Computed values

* Ti$_{5}$Pb$_{3}$ [P6$_{3}$/mcm, No. 193]: SevenNet-0 (machine-learned potential) ΔE$_{f}$ -0.03 eV atom⁻¹
* Ti$_{2}$Ir$_{2}$Co$_{2}$CdGa [P-4m2, No. 115], at the lattice parameters of Ti$_{2}$Ir$_{2}$Co$_{2}$ZnGa: r2SCAN net spin moment 0.15 μ_B/atom